DFT results

Q: What does r2SCAN+rVV10 give for monoclinic C4H10CdCl4F6N2 in C2/c, #15?
A: The mean vibrational wavenumber of the N sublattice is 709 1/cm, the mean vibrational wavenumber of the H sublattice is 1736 1/cm, the mean vibrational wavenumber of the Cd sublattice is 104 1/cm, the mean vibrational wavenumber of the C sublattice is 923 1/cm, the mean vibrational wavenumber of the Cl sublattice is 146 1/cm and the mean vibrational wavenumber of the F sublattice is 373 1/cm.

Q: What does r2SCAN give for tetragonal ErOs2Si2 in I4/mmm, #139?
A: The Drude plasma frequency is 4.8 eV, the Fermi-surface rms of the electron group velocity is 0.54 ×10⁶ m/s, the DOS at EF summed over both spin channels is 0.50 per eV per atom, the total e–ph coupling constant is 0.36, the transport electron-phonon coupling constant is 0.39 and the energy below which phonons contribute 50% of the transport coupling constant λtr is 13 meV.

Q: What does r2SCAN+SOC give for p-type conduction in monoclinic InAlF4 in C2/c, #15?
A: The Seebeck coefficient α for a doping density of 1e+18/cm³ at 900 K is 694 uV/K, the Seebeck coefficient α for a doping density of 1e+19/cm³ at 900 K is 496 uV/K, the Seebeck coefficient α for a doping density of 1e+20/cm³ at 900 K is 298 uV/K and the Seebeck coefficient α for a doping density of 1e+21/cm³ at 900 K is 108 uV/K.

Q: What does r2SCAN+SOC give for p-type conduction in cubic HgCd3Te4 in P-43m, #215 (remark: The undoped crystal's own electrons and holes change the coefficient by 10 μV/K or more up to 10¹⁸ per cm³ at 600 K and up to 10¹⁹ at 900 K, and the second set's often at heavier doping and lower temperature too. Those values, of which some even have their sign reversed, hang on the gap, and on giving electrons and holes the same relaxation time. r2SCAN usually makes a gap too narrow. HSE06 gives these bands a gap of 0.82 eV)?
A: The Seebeck coefficient α for a doping density of 1e+18/cm³ at 600 K is 513 uV/K, the Seebeck coefficient α for a doping density of 1e+19/cm³ at 600 K is 356 uV/K, the Seebeck coefficient α for a doping density of 1e+20/cm³ at 600 K is 173 uV/K and the Seebeck coefficient α for a doping density of 1e+21/cm³ at 600 K is 61 uV/K.